Within r²SCAN, Ti$_2$Cu$_3$Ag$_3$ (No. 25) (SL with (m, n) = (1, 1)) is found to have an electronic density of states near the Fermi level (within about 0.4 eV) of 0.626 states/eV per atom. Within HSE, Ca2Pb4Te3Se3 (Pmmn) (2 + 2 superlattice) is found to have a crystal density of 6.746 g/cc, an average distance from each atom to its closest neighbor of 3.054 Å, an a of 4.455 Å, a unit-cell parameter b of 13.41 Å, a c-axis length of 12.59 Å and an average distance from Te to its 6 nearest neighbors of 3.194 Å.